DFT results

Compound; Space group; Case; Method; DFT (RPBE) adsorption energy for N* [eV]; DFT (RPBE) adsorption energy for O* [eV]; RPBE adsorption energy difference E_ads(N) − E_ads(O) [eV]
Ir3Zn; I4/mmm; (112) surface plane; RPBE; -0.34; 0.72; -1.06